Relaxed structures from a DFT study of interstitial O near the interface of ZrO2/SiO2 on Si(001)

They can include metastable forms and reference structures, such as a clean host or a free molecule. Learned potentials proposed many of the starting structures, and made any amorphous part.

A periodic cell (H4O131Si122Zr33, charge -2), relaxed in r2SCAN:
290
Lattice="10.8885 0 0 0 10.8885 0 1.0815 -0.3679 38.1182" pbc="T T T"
O 2.861 2.671 0.209
O 8.366 8.16 0.231
Si 4.024 3.814 0.293
Si 2.015 6.964 0.342
Si 1.598 1.66 0.417
Si 7.262 6.972 0.352
Si 4.098 9.336 0.391
Si 9.534 9.292 0.351
Si 7.539 1.777 0.572
Si 9.226 3.53 0.615
Si 2.842 -0.005 1.622
Si 0.279 8.082 1.565
Si 5.688 2.747 1.652
Si 3.036 5.416 1.737
Si 8.319 5.369 1.728
Si 5.663 8.135 1.672
Si 8.493 0.007 1.762
Si 0.124 2.704 1.874
Si 4.288 1.332 2.976
Si 9.787 6.746 2.991
Si 1.556 9.476 3.017
Si 7.033 9.517 3.032
Si 1.574 4.109 3.085
Si 6.951 4.089 3.132
Si 4.373 6.77 3.107
Si 9.796 1.268 3.235
Si 5.638 -0.025 4.385
Si 2.945 2.69 4.386
Si 0.215 5.442 4.446
Si 2.945 8.145 4.395
Si 8.41 8.122 4.367
Si 8.358 2.691 4.451
Si 5.664 5.432 4.527
Si 0.272 10.786 4.509
Si 1.62 1.327 5.805
Si 6.99 1.324 5.783
Si 4.269 4.042 5.804
Si 9.743 4.056 5.801
Si 1.581 6.8 5.784
Si 7.069 6.796 5.815
Si 4.3 9.502 5.784
Si 9.741 9.451 5.805
Si 8.37 -0.043 7.125
Si 2.92 5.426 7.146
Si 2.961 -0.025 7.182
Si 0.224 2.683 7.152
Si 5.646 2.687 7.151
Si 8.4 5.413 7.187
Si 0.216 8.113 7.175
Si 5.675 8.148 7.158
Si 4.321 1.341 8.548
Si 9.724 1.317 8.498
Si 7.006 4.039 8.52
Si 1.571 4.072 8.515
Si 4.3 6.766 8.512
Si 1.575 9.485 8.52
Si 7.037 9.507 8.528
Si 9.754 6.767 8.562
Si 11.062 -0.064 9.858
Si 5.699 -0.015 9.896
Si 2.959 2.742 9.871
Si 8.354 2.664 9.879
Si 5.651 5.401 9.888
Si 11.103 5.398 9.914
Si 2.955 8.136 9.882
Si 8.375 8.135 9.909
Si 1.562 1.339 11.113
Si 9.687 4.038 11.233
Si 1.59 6.777 11.249
Si 4.355 9.496 11.227
Si 7.031 1.319 11.321
Si 4.321 4.065 11.311
Si 6.993 6.768 11.258
Si 9.712 9.494 11.303
Si 2.967 0.042 12.443
Si 11.06 2.613 12.484
Si 8.335 5.407 12.622
Si 2.966 5.475 12.647
Si 11.114 8.126 12.617
Si 8.333 -0.079 12.733
Si 5.682 2.689 12.701
Si 5.679 8.14 12.663
Si 1.531 4.002 13.761
Si 1.668 9.563 13.791
Si 4.279 1.274 13.973
Si 9.777 1.283 13.984
Si 9.732 6.766 13.97
Si 7.009 4.072 14.097
Si 4.253 6.886 14.091
Si 7.004 9.438 14.188
Si 2.626 2.48 15.124
Si 10.933 5.138 15.126
Si 0.553 0.137 15.213
Si 8.718 2.909 15.277
Si 3.28 8.745 15.277
Si 5.102 10.364 15.279
Si 5.839 5.731 15.369
Si 8.245 7.806 15.499
O 1.567 1.346 15.635
O 9.842 4.035 15.721
O 7.061 6.726 15.801
H 0.838 5.776 16.198
O 3.043 3.277 16.469
O 8.189 2.133 16.612
O 11.203 10.215 16.614
H 5.386 -0.09 16.676
O 2.504 8.649 16.744
O 5.074 5.408 16.766
O 8.927 8.082 16.965
Si 1.291 9.347 17.609
O 6.473 3.564 17.856
Si 2.568 3.352 18.026
O 10.015 5.9 18.012
Si 7.837 2.716 18.099
O 1.05 3.969 18.105
Si 5.302 4.639 18.174
Si 9.783 7.492 18.236
O 11.236 8.208 18.251
O 9.211 3.474 18.55
O 2.626 1.878 18.65
O 3.818 4.18 18.676
Si 10.49 4.495 18.706
O 1.953 10.253 18.762
O 7.366 1.574 19.11
O 5.944 5.556 19.328
Si 2.041 0.741 19.64
O 8.99 7.769 19.634
O 11.42 1.23 19.994
O 6.573 10.136 20.097
O 10.738 4.765 20.259
Si 7.464 0.589 20.396
O 9.066 0.294 20.498
Si 6.376 5.229 20.868
O 2.919 0.575 20.969
O 7.824 4.569 21.113
Si 10.331 1.037 21.159
Si 9.197 8.047 21.238
O 5.267 4.199 21.487
O 6.368 6.714 21.523
Zr 5.916 8.859 21.468
O 10.407 8.987 21.537
O 3.217 5.776 21.703
O 4.045 8.245 21.73
O 7.038 1.217 21.804
O 9.995 2.444 21.95
Zr 9.727 4.5 21.907
O 9.325 6.637 22.079
O 7.878 8.637 22.071
O 2.855 3.158 22.232
O 1.493 7.679 22.24
Si 3.873 4.401 22.256
Si 2.986 7.219 22.396
O 10.933 0.28 22.457
O 5.239 10.363 22.735
Zr 3.186 1.06 22.917
O 11.295 4.851 23.228
Zr 11.526 9.223 23.208
Zr 7.602 6.718 23.374
O 2.524 9.964 23.413
Zr 6.512 0.878 23.739
O 4.878 2.026 23.727
O 1.562 1.816 23.816
O 6.461 5.111 23.84
O 3.821 4.674 23.894
O 8.849 4.898 23.977
O 5.865 7.737 23.999
Zr 10.388 1.534 24.109
O 8.369 2.007 24.112
O 3.346 7.278 24.065
Zr 1.853 3.829 24.249
Zr 4.37 9.283 24.331
O 11.432 7.808 24.776
Zr 10.388 5.996 24.9
O 8.727 7.483 24.866
O 10.588 10.593 24.864
Zr 5.018 6.015 25.018
Zr 7.481 3.653 25.081
O 6.185 10.15 25.099
O 3.698 0.36 25.229
O 10.947 3.135 25.338
O 1.351 5.469 25.62
O 6.527 1.712 25.706
O 5.587 4.091 25.907
O 2.689 3.031 25.968
Zr 4.551 2.268 26.115
Zr 2.108 7.321 26.138
O 3.685 8.751 26.186
O 6.674 6.288 26.384
O 3.754 6.032 26.582
O 8.513 9.751 26.683
O 9.659 5.978 26.753
Zr 8.247 7.616 26.896
O 1.423 0.808 26.992
O 7.996 3.763 26.983
O 1.225 9.127 27.015
Zr 10.432 10.427 26.957
O 9.882 1.496 27.129
Zr 2.952 10.449 27.09
Zr 6.663 10.563 27.054
Zr 0.872 2.745 27.265
O 4.719 0.684 27.551
O 6.423 8.678 27.836
Zr 6.418 4.798 27.888
O 4.914 3.322 28.132
O 9.942 7.931 28.137
O 1.887 6.884 28.178
O 7.285 1.139 28.292
O 2.252 3.677 28.414
O 10.339 3.985 28.39
Zr 8.857 2.491 28.585
Zr 3.254 5.43 28.586
O 7.825 6.325 28.765
Zr 9.835 5.907 28.977
O 5.19 6.07 29.008
O 2.801 9.665 29.037
O 10.568 10.355 29.005
Zr 11.679 8.528 29.16
Zr 5.594 1.807 29.439
O 11.64 1.884 29.482
O 7.206 3.504 29.525
Zr 6.233 7.798 29.691
O 5.607 -0.151 29.987
O 3.647 1.486 30.016
O 11.037 6.924 30.238
O 7.868 8.908 30.154
Zr 2.228 2.913 30.398
O 2.838 4.992 30.441
O 9.144 1.915 30.48
Zr 3.84 10.26 30.632
Zr 10.828 0.498 30.789
O 4.746 8.402 30.926
O 9.343 4.776 31.002
O 11.731 9.435 31.025
O 5.704 2.627 31.408
Zr 7.774 3.302 31.615
O 11.762 3.809 31.706
Si 8.005 8.656 31.735
O 1.804 0.952 31.83
O 7.133 7.228 31.758
Si 10.458 4.624 32.173
O 3.302 3.319 32.291
O 2.331 7.301 32.257
O 9.384 8.227 32.35
O 9.772 0.173 32.476
O 6.859 4.827 32.453
Zr 11.331 8.016 32.454
Zr 2.469 5.276 32.568
O 7.385 9.917 32.554
Si 4.697 2.653 32.697
O 4.327 5.888 32.69
O 3.226 9.817 32.687
O 7.653 1.727 32.837
O 11.073 5.947 32.84
O 4.236 1.115 33.021
Si 8.292 0.274 33.113
Si 2.738 0.431 33.079
Si 6.9 6.286 33.149
Zr 4.18 7.796 33.157
O 9.759 3.643 33.319
O 5.984 7.338 33.946
O 5.309 3.324 34.051
O 8.102 5.988 34.216
O 11.495 8.874 34.268
O 2.022 0.641 34.501
O 2.236 5.181 34.597
O 8.251 0.139 34.748
Si 10.072 3.447 34.937
O 3.381 7.528 34.985
O 11.525 2.721 35.265
O 8.803 2.613 35.51
O 9.57 7.62 35.548
Si 1.976 1.818 35.61
O 3.474 2.468 35.602
Si 5.077 2.797 35.562
O 9.998 4.92 35.616
Si 8.918 6.154 35.569
Si 2.453 6.38 35.633
Si 7.832 1.323 35.748
O 6.221 1.632 35.749
Si 11.03 8.305 35.681
O 1.097 7.107 36.182
O 5.394 3.804 36.83
O 10.981 9.376 36.941
O 8.027 6.065 36.961
O 1.878 1.151 37.106
O 2.946 5.752 37.084
O 8.188 0.8 37.242
H 5.807 9.559 37.301
H 10.85 3.533 37.417
O 4.09 7.832 38.069

A periodic cell (H4O131Si122Zr33, charge -2), relaxed in r2SCAN:
290
Lattice="10.8885 0 0 0 10.8885 0 1.0815 -0.3679 38.1182" pbc="T T T"
O 2.984 8.068 0.05
O 2.826 2.652 0.231
O 8.276 8.08 0.244
Si 9.448 9.204 0.306
Si 1.529 1.678 0.369
Si 4.001 3.781 0.373
Si 7.145 6.926 0.412
Si 4.025 9.267 0.43
Si 1.918 6.907 0.466
Si 7.495 1.749 0.552
Si 9.145 3.536 0.607
Si 0.193 8.069 1.611
Si 2.755 10.862 1.591
Si 5.651 2.689 1.687
Si 5.601 8.123 1.74
Si 8.448 10.854 1.726
Si 0.058 2.697 1.848
Si 8.236 5.338 1.765
Si 2.985 5.365 1.809
Si 4.221 1.283 2.978
Si 9.713 6.715 3.02
Si 1.491 9.471 3.029
Si 1.507 4.062 3.115
Si 6.995 9.506 3.052
Si 9.744 1.241 3.208
Si 6.895 4.045 3.168
Si 4.312 6.749 3.156
Si 2.893 2.651 4.401
Si 2.882 8.134 4.416
Si 8.358 8.104 4.392
Si 5.587 10.841 4.399
Si 8.318 2.655 4.462
Si 0.159 5.415 4.465
Si 0.217 10.782 4.516
Si 5.614 5.404 4.555
Si 1.572 1.303 5.825
Si 6.943 1.302 5.795
Si 4.216 4.013 5.819
Si 9.696 4.027 5.817
Si 1.527 6.78 5.798
Si 7.022 6.774 5.836
Si 9.697 9.437 5.817
Si 4.254 9.48 5.8
Si 8.327 -0.06 7.138
Si 2.922 -0.043 7.197
Si 5.607 2.67 7.164
Si 11.075 2.668 7.17
Si 2.876 5.409 7.156
Si 8.361 5.393 7.2
Si 5.632 8.129 7.174
Si 11.062 8.101 7.188
Si 9.686 1.3 8.508
Si 6.969 4.023 8.532
Si 1.535 4.058 8.53
Si 4.262 6.747 8.523
Si 1.54 9.467 8.533
Si 7 9.49 8.541
Si 4.286 1.325 8.56
Si 9.717 6.752 8.574
Si 11.032 -0.076 9.866
Si 5.67 -0.026 9.909
Si 2.931 2.732 9.881
Si 8.325 2.653 9.889
Si 5.621 5.39 9.898
Si 11.074 5.39 9.928
Si 2.926 8.123 9.892
Si 8.345 8.123 9.921
Si 1.535 1.327 11.119
Si 9.662 4.027 11.243
Si 4.329 9.484 11.237
Si 7.007 1.31 11.33
Si 4.297 4.055 11.32
Si 1.566 6.769 11.261
Si 6.965 6.757 11.267
Si 9.688 9.485 11.31
Si 2.944 0.034 12.449
Si 11.043 2.606 12.49
Si 8.315 5.4 12.629
Si 11.097 8.126 12.625
Si 8.318 -0.083 12.741
Si 5.665 2.686 12.708
Si 2.95 5.473 12.655
Si 5.662 8.135 12.672
Si 1.52 3.996 13.763
Si 1.651 9.561 13.806
Si 4.263 1.267 13.971
Si 9.766 1.276 13.992
Si 9.718 6.763 13.968
Si 6.995 4.066 14.106
Si 4.241 6.882 14.1
Si 6.994 9.434 14.194
Si 2.625 2.483 15.126
Si 10.927 5.14 15.122
Si 0.549 0.145 15.23
Si 8.714 2.91 15.279
Si 3.276 8.745 15.282
Si 5.094 10.363 15.28
Si 5.836 5.734 15.375
Si 8.246 7.806 15.504
O 1.558 1.36 15.643
O 9.835 4.041 15.717
O 7.062 6.727 15.803
H 0.838 5.783 16.186
O 3.072 3.284 16.459
O 8.203 2.136 16.619
O 11.213 10.231 16.638
H 5.372 -0.087 16.677
O 5.079 5.42 16.775
O 2.515 8.663 16.755
O 8.94 8.083 16.963
Si 1.308 9.362 17.626
O 6.51 3.594 17.857
Si 2.604 3.359 18.019
O 10.04 5.908 18.004
Si 7.867 2.736 18.103
O 1.084 3.974 18.089
Si 5.331 4.658 18.182
Si 9.804 7.499 18.235
O 11.256 8.215 18.254
O 9.25 3.483 18.547
O 2.673 1.88 18.633
O 3.85 4.186 18.68
Si 10.528 4.506 18.696
O 1.976 10.264 18.779
O 7.39 1.601 19.116
O 5.979 5.584 19.325
Si 2.089 0.76 19.644
O 9.021 7.784 19.635
O 0.589 1.274 19.997
O 6.637 10.155 20.096
O 10.797 4.789 20.243
Si 7.521 0.611 20.393
O 9.128 0.337 20.478
Si 6.444 5.265 20.86
O 2.974 0.603 20.969
O 7.895 4.609 21.094
Si 10.384 1.079 21.156
Si 9.26 8.082 21.232
O 5.342 4.233 21.487
O 6.443 6.753 21.508
Zr 5.98 8.886 21.473
O 10.478 9.022 21.505
O 3.288 5.81 21.702
O 4.11 8.277 21.713
O 7.107 1.234 21.805
O 10.055 2.485 21.949
Zr 9.799 4.539 21.9
O 9.399 6.675 22.078
O 7.949 8.675 22.076
O 2.935 3.192 22.235
O 1.562 7.716 22.226
Si 3.95 4.438 22.257
Si 3.053 7.255 22.39
O 10.98 0.316 22.453
O 5.29 10.403 22.73
Zr 3.274 1.096 22.917
O 11.374 4.884 23.214
Zr 0.705 9.264 23.186
Zr 7.674 6.76 23.37
O 2.589 10.002 23.416
Zr 6.583 0.898 23.737
O 4.974 2.073 23.712
O 1.638 1.847 23.809
O 6.53 5.156 23.823
O 3.895 4.717 23.892
O 8.922 4.93 23.965
O 5.928 7.775 23.979
Zr 10.466 1.574 24.114
O 8.441 2.03 24.101
O 3.412 7.321 24.061
Zr 1.932 3.862 24.244
Zr 4.44 9.325 24.335
O 11.5 7.848 24.752
O 10.657 10.622 24.847
Zr 10.466 6.031 24.883
O 8.8 7.513 24.861
Zr 7.55 3.679 25.037
Zr 5.09 6.054 25.015
O 6.266 10.168 25.086
O 3.791 0.413 25.21
O 11.036 3.189 25.328
O 1.435 5.517 25.607
O 6.606 1.725 25.713
O 5.667 4.123 25.884
O 2.78 3.076 25.973
Zr 4.645 2.291 26.137
Zr 2.168 7.376 26.115
O 3.746 8.799 26.188
O 6.745 6.329 26.367
O 3.823 6.096 26.59
O 9.771 6.043 26.745
O 8.605 9.781 26.671
O 1.488 0.866 26.929
O 8.102 3.782 26.924
Zr 8.329 7.65 26.893
Zr 10.504 10.485 26.929
O 1.275 9.174 26.993
Zr 6.747 10.614 27.042
O 9.962 1.548 27.075
Zr 3.008 10.503 27.081
Zr 0.977 2.807 27.255
O 4.811 0.657 27.562
Zr 6.525 4.79 27.845
O 6.531 8.724 27.828
O 5.051 3.285 28.088
O 1.946 6.976 28.18
O 10.013 7.972 28.18
O 7.386 1.16 28.313
O 10.43 4.035 28.347
O 2.347 3.803 28.416
Zr 8.961 2.518 28.556
Zr 3.324 5.551 28.594
O 7.928 6.306 28.708
Zr 9.922 5.945 28.967
O 5.292 6.005 28.989
O 2.73 9.896 29.033
O 10.637 10.419 29.007
Zr 0.866 8.613 29.151
O 0.871 1.942 29.415
Zr 5.715 1.888 29.509
O 7.343 3.53 29.492
Zr 6.232 7.77 29.638
O 3.753 1.586 29.977
O 5.736 -0.012 30.16
O 11.136 6.997 30.291
O 7.882 8.719 30.284
Zr 2.322 2.961 30.356
O 4.574 8.453 30.437
O 9.317 1.943 30.452
O 2.947 5.149 30.488
Zr 3.937 10.332 30.601
Zr 10.896 0.549 30.778
O 9.475 4.829 30.906
O 0.891 9.449 31.072
O 5.753 2.93 31.385
Zr 7.881 3.304 31.608
O 0.979 3.889 31.648
O 1.886 1.108 31.749
O 6.758 7.161 31.829
Si 7.858 8.407 31.863
Si 10.533 4.637 32.105
Zr 11.183 7.968 32.339
O 9.749 0.006 32.387
O 3.21 3.391 32.359
O 9.24 7.862 32.434
O 7.247 4.826 32.54
Zr 2.533 5.313 32.542
O 2.457 7.406 32.492
O 4.827 5.13 32.645
O 7.66 1.601 32.662
Si 4.814 3.245 32.727
O 7.369 9.737 32.655
O 3.398 10.167 32.734
O 11.217 5.905 32.841
Si 8.268 0.163 33.046
Si 2.917 0.855 33.017
O 4.381 1.53 33.053
Si 6.22 6.062 33.081
O 9.812 3.595 33.188
O 5.184 7.339 33.655
Zr 3.624 8.348 33.755
O 5.494 3.457 34.224
O 11.346 8.671 34.238
O 2.043 0.933 34.386
O 7.141 6.182 34.52
O 2.509 5.399 34.58
O 8.203 0.109 34.694
Si 9.942 3.503 34.845
O 11.481 2.963 35.264
O 8.773 2.542 35.4
O 9.509 4.975 35.351
O 9.194 7.585 35.437
Si 8.385 6.173 35.511
O 2.985 7.824 35.544
Si 1.953 2.031 35.576
O 3.464 2.657 35.64
Si 5.105 2.835 35.634
Si 10.728 8.089 35.604
Si 7.79 1.278 35.71
O 6.178 1.589 35.81
Si 2.229 6.403 35.795
O 11.558 6.768 36.063
O 5.433 3.792 36.941
O 10.848 9.173 36.858
O 1.827 1.266 37.032
O 7.805 6.033 37.058
O 8.198 0.782 37.204
O 2.668 5.723 37.221
H 5.713 9.442 37.304
H 10.707 3.587 37.394

A periodic cell (H4O131Si122Zr33, charge -2), relaxed in r2SCAN:
290
Lattice="10.8885 0 0 0 10.8885 0 1.0815 -0.3679 38.1182" pbc="T T T"
O 2.837 2.706 0.21
O 8.294 8.129 0.225
Si 4.015 3.834 0.3
Si 9.464 9.257 0.288
Si 1.56 1.716 0.413
Si 1.954 6.982 0.392
Si 7.163 6.974 0.388
Si 4.05 9.343 0.403
Si 7.506 1.789 0.563
Si 9.172 3.566 0.615
Si 2.79 0.021 1.61
Si 0.215 8.109 1.571
Si 8.466 0.007 1.726
Si 5.659 2.753 1.66
Si 3.009 5.43 1.749
Si 8.255 5.384 1.747
Si 5.61 8.167 1.712
Si 0.079 2.741 1.872
Si 4.245 1.345 2.974
Si 9.735 6.763 2.997
Si 1.505 9.504 3.013
Si 7.004 9.546 3.036
Si 1.539 4.128 3.092
Si 6.908 4.095 3.15
Si 4.327 6.789 3.13
Si 9.758 1.277 3.214
Si 5.603 -0.003 4.387
Si 2.908 2.706 4.39
Si 0.177 5.464 4.447
Si 8.371 8.143 4.375
Si 2.894 8.168 4.399
Si 8.324 2.696 4.45
Si 5.624 5.447 4.54
Si 0.232 10.812 4.51
Si 1.584 1.345 5.809
Si 6.955 1.341 5.789
Si 4.23 4.057 5.813
Si 9.71 4.068 5.798
Si 1.54 6.82 5.79
Si 7.033 6.813 5.822
Si 4.264 9.519 5.783
Si 9.706 9.472 5.809
Si 8.335 -0.025 7.13
Si 2.883 5.446 7.149
Si 2.929 -0.008 7.184
Si 5.613 2.705 7.157
Si 11.08 2.703 7.155
Si 8.369 5.428 7.187
Si 11.069 8.134 7.181
Si 5.639 8.166 7.161
Si 9.693 1.335 8.501
Si 1.539 4.09 8.519
Si 6.977 4.057 8.524
Si 4.269 6.782 8.515
Si 1.546 9.502 8.524
Si 7.005 9.523 8.531
Si 4.292 1.356 8.551
Si 9.722 6.783 8.565
Si 5.671 0.001 9.901
Si 11.034 -0.046 9.86
Si 8.327 2.682 9.883
Si 2.932 2.76 9.871
Si 5.624 5.42 9.891
Si 11.075 5.417 9.919
Si 2.928 8.153 9.886
Si 8.345 8.151 9.912
Si 1.536 1.356 11.113
Si 9.661 4.056 11.238
Si 4.33 9.51 11.233
Si 7.006 1.335 11.325
Si 4.296 4.081 11.312
Si 1.564 6.794 11.254
Si 6.967 6.785 11.262
Si 9.685 9.511 11.303
Si 2.943 0.06 12.443
Si 11.039 2.63 12.485
Si 8.312 5.427 12.627
Si 2.944 5.491 12.65
Si 11.089 8.147 12.619
Si 8.31 -0.062 12.737
Si 5.658 2.706 12.703
Si 5.658 8.155 12.672
Si 1.512 4.016 13.763
Si 1.647 9.582 13.792
Si 4.256 1.288 13.973
Si 9.76 1.298 13.984
Si 9.713 6.786 13.974
Si 6.988 4.088 14.098
Si 4.235 6.894 14.098
Si 6.985 9.454 14.197
Si 2.61 2.497 15.127
Si 10.918 5.157 15.126
Si 0.537 0.156 15.218
Si 8.703 2.929 15.27
Si 3.26 8.754 15.272
Si 5.079 10.378 15.281
Si 5.824 5.742 15.38
Si 8.232 7.821 15.512
O 1.547 1.367 15.645
O 9.823 4.057 15.717
O 7.044 6.743 15.802
H 0.823 5.792 16.199
O 3.043 3.298 16.466
O 8.178 2.155 16.605
O 11.188 10.228 16.617
H 5.355 -0.073 16.679
O 2.479 8.645 16.735
O 5.081 5.417 16.788
O 8.909 8.078 16.984
Si 1.277 9.352 17.605
O 6.491 3.583 17.895
Si 2.58 3.359 18.027
O 10.023 5.903 18.025
Si 7.854 2.726 18.101
O 1.064 3.977 18.118
Si 5.312 4.652 18.197
Si 9.775 7.491 18.252
O 11.22 8.222 18.259
O 9.235 3.471 18.549
O 2.648 1.875 18.63
O 3.829 4.18 18.688
Si 10.504 4.5 18.72
O 1.958 10.253 18.75
O 7.399 1.562 19.092
O 5.939 5.574 19.358
Si 2.066 0.741 19.624
O 8.988 7.753 19.658
O 0.569 1.243 19.997
O 6.629 10.122 20.072
O 10.749 4.768 20.273
Si 7.513 0.578 20.374
O 9.114 0.285 20.484
O 2.96 0.558 20.941
Si 6.408 5.219 20.885
O 7.856 4.556 21.098
Si 10.37 1.033 21.161
Si 9.216 8.026 21.261
Zr 5.975 8.841 21.438
O 5.319 4.175 21.514
O 10.436 8.96 21.54
O 6.406 6.694 21.565
O 3.277 5.753 21.743
O 7.092 1.215 21.781
Zr 9.744 4.483 21.925
O 4.113 8.233 21.852
O 10.028 2.435 21.952
O 9.34 6.623 22.111
O 7.903 8.636 22.095
O 2.904 3.136 22.233
O 1.54 7.653 22.241
Si 3.927 4.371 22.288
Si 3.025 7.186 22.444
O 10.973 0.269 22.453
O 5.338 10.33 22.709
Zr 3.197 1.031 22.893
O 11.328 4.832 23.223
Zr 0.673 9.205 23.202
Zr 7.627 6.688 23.431
O 2.558 9.941 23.369
Zr 6.607 0.862 23.716
O 4.929 1.99 23.714
O 1.605 1.807 23.814
O 3.877 4.615 23.933
O 6.498 5.06 23.909
O 8.885 4.891 24.003
Zr 10.433 1.527 24.124
O 8.429 2.013 24.115
O 3.373 7.23 24.106
O 5.905 7.683 24.084
Zr 1.871 3.83 24.26
Zr 4.42 9.234 24.279
O 11.472 7.812 24.769
Zr 10.431 6.006 24.899
O 8.755 7.477 24.902
O 10.619 10.579 24.861
O 3.708 0.338 25.142
Zr 5.066 5.967 25.091
O 6.213 10.164 25.074
Zr 7.522 3.646 25.169
O 11.001 3.122 25.355
O 1.41 5.473 25.593
O 6.603 1.711 25.681
Zr 4.569 2.227 25.888
O 2.729 3.025 25.993
O 5.601 4.043 26.028
Zr 2.158 7.32 26.144
O 3.732 8.771 26.157
O 6.742 6.259 26.429
O 3.795 6.041 26.623
O 8.547 9.776 26.686
O 9.77 5.978 26.756
O 1.452 0.805 26.959
Zr 8.289 7.618 26.951
O 1.28 9.139 26.978
Zr 10.473 10.417 26.953
Zr 2.997 10.479 27.039
Zr 6.703 10.574 27.032
O 9.917 1.483 27.132
O 8.023 3.774 27.055
Zr 0.948 2.755 27.298
O 4.712 0.85 27.464
O 6.463 8.714 27.763
Zr 6.523 4.911 28.06
O 10.02 7.965 28.116
O 1.95 6.9 28.179
O 7.284 1.139 28.334
O 2.292 3.777 28.439
O 10.406 3.952 28.374
O 4.94 3.622 28.542
Zr 8.908 2.484 28.588
Zr 3.406 5.492 28.646
O 8.009 6.275 28.749
Zr 9.966 5.897 28.953
O 5.273 6.345 29.039
O 2.809 9.693 28.974
O 10.639 10.364 29.018
Zr 0.877 8.545 29.124
Zr 5.626 1.851 29.412
O 0.904 1.895 29.466
O 7.328 3.503 29.578
Zr 6.03 8.231 29.77
O 5.456 10.497 29.772
O 3.73 1.499 30.04
O 11.139 6.97 30.249
O 7.861 8.912 30.164
Zr 2.342 2.981 30.378
O 9.284 1.868 30.456
O 2.869 5.123 30.498
Zr 3.649 10.306 30.662
Zr 10.9 0.525 30.767
O 9.547 4.733 30.958
O 1.044 9.439 31.01
O 4.527 8.531 31.109
O 5.862 2.45 31.432
Zr 7.888 3.358 31.653
O 6.912 7.292 31.713
Si 7.99 8.557 31.744
O 1.917 0.994 31.786
O 1.059 3.74 31.825
O 3.555 3.418 32.194
Si 10.617 4.585 32.165
O 9.387 8.02 32.242
O 6.916 4.872 32.314
O 2.451 7.276 32.405
Zr 11.358 7.961 32.357
O 9.913 0.118 32.486
O 7.524 9.905 32.533
Zr 2.678 5.3 32.622
Si 4.848 2.629 32.697
O 7.828 1.728 32.85
O 11.249 5.9 32.825
O 4.693 6.018 32.902
O 3.138 9.909 32.855
Si 8.419 0.252 33.108
Si 2.724 0.55 33.141
O 4.244 1.171 33.114
Si 6.393 6.316 33.09
O 9.789 3.669 33.283
Zr 4.116 8.081 33.382
O 5.957 7.807 33.862
O 5.41 3.333 34.058
O 11.343 8.763 34.2
O 7.449 5.939 34.388
O 1.909 0.832 34.486
O 2.404 5.17 34.615
O 8.296 0.104 34.747
Si 9.99 3.511 34.926
O 3.284 7.596 35.153
O 11.497 2.917 35.315
O 9.307 7.573 35.434
O 8.791 2.581 35.478
O 9.69 4.976 35.528
Si 8.533 6.152 35.528
Si 1.941 1.982 35.624
O 3.48 2.545 35.587
Si 5.104 2.807 35.561
Si 10.814 8.165 35.582
Si 7.829 1.289 35.723
O 6.211 1.601 35.738
Si 2.36 6.381 35.671
O 11.759 6.93 36.033
O 5.418 3.801 36.839
O 10.866 9.244 36.847
O 7.826 6.083 37.028
O 1.837 1.266 37.097
O 2.79 5.779 37.147
O 8.168 0.802 37.235
H 5.762 9.546 37.305
H 10.773 3.609 37.418
O 4.051 7.823 38.098
